Computed values

Calculations on copper replacing tin (Cu_Sn) in alpha-tin monoxide (P4/nmm) (1 out of 16) with r2SCAN meta-GGA yield a mean density of states in a window of roughly ±0.4 eV centred on E_F of 0.082 states/eV per atom, a spin polarization around the Fermi energy of -50.80 %, a net magnetic moment of the simulation cell (spin only) of 0.969 μ_B and a maximum local spin moment of 0.618 μ_B.